As_{O} in rhombohedral AlLaO3 (1 in 24) was studied in DFT-HSE06 (remark: doubtful: it includes the strain energy of another functional's geometry), where its substitution energy equals 10.73 eV.
Within DFT-HSE06, Co3Si(001) surface (space group Cmcm) (3.6 Å film) is found to have a density of states within about 0.2 eV of the Fermi level of 0.263 states/eV per atom, a spin polarisation near the Fermi level of 11.30 % and a largest spin moment on one atom of 1.870 μB.
Within DFT-r2SCAN, Va_{Pb} (q = 0) (next to 5 Se and 1 Te) in SnPb3Se3Te (space group Amm2) (32-atom cell) is found to have a mean outward shift of the defect site's first shell of neighbours of 0.012 Å and a largest shift of a host atom of 0.284 Å.
Within HSEsol, MoCs2OF5(100) surface (space group I4mm) (9.7 Å film) is found to have an ionization potential of 5.82 eV.
SnHgK2Se4 (space group I-42m) was studied in DFT-PBEsol, where its formation energy equals -0.72 eV/atom.
Within DFT-PBEsol, the (110) surface of Co2PtNi2 (space group I4/mmm) (3.6 Å film) is found to have a work function of 5.14 eV.
Within DFT-r2SCAN, RuCa2H6 (space group Fm-3m) is found to have a longitudinal speed of sound in a polycrystal of 6.030 km/s, a transverse speed of sound in a polycrystal of 3.668 km/s and an elastic Debye temperature of 553.9 K.
SnZn5Li6 (space group Immm) was studied in AM05 (remark: doubtful: it relaxed to a cell whose proportions differ from the given one's by over 8%), where its volume equals 14.4 Å³/atom.
A sheet of CdBr2 (space group P63mc) (1 layer) was studied in r2SCAN+D3(BJ), where its cleavage energy equals 0.20 J/m2.
Within DFT-r2SCAN, NiFeZr5Hf (space group Fmm2) is found to have a magnetic moment of 0.14 μB/atom.
Within MACE-MPA-0 (machine-learned potential), HfRhCoGa (space group F-43m) is found to have a lowest optical phonon at the zone centre (negative if imaginary) of 169.5 cm⁻¹.
Sn_{Ti} (q = 0) in SnTiSe2Te2 (space group P2/m) (24-atom cell, from the pure elements) was studied in rVV10, where its formation energy equals 2.10 eV.
A thin (100)-oriented layer of IrY2Si2 (about 13 Å thick (on the ordered crystal's own axes)) was studied in HISS+SOC, where its calculated band gap equals 0.00 eV.
CuRbF3(100) surface (space group I4/mcm) (8.8 Å film) was studied in HISS, where its density of states within about 0.2 eV of the Fermi level equals 0.169 states/eV per atom.
Within DFT-PBEsol, a neutral Ir vacancy in HfIrCoAl (space group F-43m) (32-atom cell, from the pure elements) is found to have a formation energy of 1.79 eV.
The (11-20) surface of SrCoAsO6 (space group P312) (4.9 Å film) was studied in PBEsol+SOC (remark: doubtful: it includes the strain energy of another functional's geometry), where its surface energy equals 0.68 J/m2.